Simulation summary

- SnGeCSe in R3m: PBE+D3(BJ) formation energy from the elements 0.73 eV per atom
- NaCdC12 in P6/mmm: DFT (PBE) (remark: doubtful: it relaxed to a cell whose proportions differ from the given one's by over 8%) formation energy from the elements -0.05 eV per atom
- Ca2NI in R-3m: DFT (PBE) formation energy from the elements -1.22 eV per atom
- Zr3MoSe4Te4 in P3m1: MACE-MPA-0 (machine-learned potential) (remark: doubtful: it includes the strain energy of another functional's geometry) formation energy from the elements -0.85 eV per atom
- ordered MgS0.5Te0.5 in Cm: PET-OMat-S (machine-learned potential) formation energy from the elements -1.10 eV per atom
- ZrTa3Si4 in Pmm2: DFT (PBE) formation energy from the elements -0.30 eV per atom
- Pb2SnTiO6 in P4mm: DFT (PBEsol) formation energy from the elements -1.95 eV per atom
- ordered TiS1.5Te0.5 in R-3m: DFT (PBE) formation energy from the elements -1.27 eV per atom
- Co3Pd3Sb2 in P4mm: PET-OMat-S (machine-learned potential) formation energy from the elements -0.12 eV per atom
- Ti3Si5C8 in P-4: DFT (PBEsol) (remark: doubtful: it includes the strain energy of another functional's geometry) formation energy from the elements -0.07 eV per atom
- CoGa4 in Im-3m: rVV10 (remark: doubtful: it includes the strain energy of another functional's geometry) formation energy from the elements -0.09 eV per atom
- LiAsCr4O8 in Imm2: DFT (PBEsol) formation energy from the elements -1.84 eV per atom
- RuCoIr2Si8 in P4mm: PW91 (remark: doubtful: it includes the strain energy of another functional's geometry) formation energy from the elements -0.35 eV per atom
- AuScTe2 in P-3m1: optB88-vdW formation energy from the elements -0.67 eV per atom
- Zr4CoAs in P4/mcc: DFT (PBE) formation energy from the elements -0.57 eV per atom
- CaMnSe3 in I4/m: DFT (PBE) (remark: not the ground state) formation energy from the elements -0.89 eV per atom
- TiWCoAl in Pmmm: DFT (PBE) formation energy from the elements -0.14 eV per atom
- C15 ScAl2: r2SCAN meta-GGA formation energy from the elements -0.54 eV per atom; vs experiment: formation enthalpy -0.4892 eV/atom (reaction calorimetry)
- ordered SrZr0.5Ti0.5O3 in Amm2: DFT (PBE) formation energy from the elements -3.18 eV per atom
- ordered TiGa0.25Al0.75 in Cmmm: r2SCAN meta-GGA formation energy from the elements -0.48 eV per atom
- Ge3Si2C in I-4m2: DFT-LDA formation energy from the elements 0.39 eV per atom
- Ba2SrTi3O9 in Cmmm: DFT-LDA (remark: doubtful: it includes the strain energy of another functional's geometry) formation energy from the elements -3.68 eV per atom
- YTiO3 in Pm-3m: MACE-MPA-0 (machine-learned potential) formation energy from the elements -3.13 eV per atom
- InGa2AlSe4 in P3m1: PBE+D3(BJ) formation energy from the elements -0.55 eV per atom
- LaScO3 in P3m1: MACE-MPA-0+D3(BJ) (machine-learned potential) formation energy from the elements -3.58 eV per atom
- TaW2MoS8 in Pmm2: r2SCAN meta-GGA (remark: doubtful: it includes the strain energy of another functional's geometry) formation energy from the elements -0.99 eV per atom
- cubic HfO2 in Fm-3m: SevenNet-l3i5 (machine-learned potential) formation energy from the elements -3.47 eV per atom; vs experiment: HfO2 (monoclinic, P21/c): formation enthalpy -1144.7 kJ/mol (298 K)
- Pt6Ge2Si in P-62m: DFT (PBEsol) (remark: doubtful: it includes the strain energy of another functional's geometry) formation energy from the elements -0.49 eV per atom
- MnVS4 in Cmmm: DFT (PBE) (remark: doubtful) formation energy from the elements -0.65 eV per atom
- ordered PbZr0.5Ti0.5O3 in P4/mmm, relaxed from P4/mmm: DFT (PBE) formation energy from the elements -2.37 eV per atom
- PtVSi in F-43m: PET-OMat-S (machine-learned potential) formation energy from the elements -0.37 eV per atom
- ordered Ga1.5Al0.5S3 in Cm: r2SCAN meta-GGA (remark: doubtful: it includes the strain energy of another functional's geometry) formation energy from the elements -0.85 eV per atom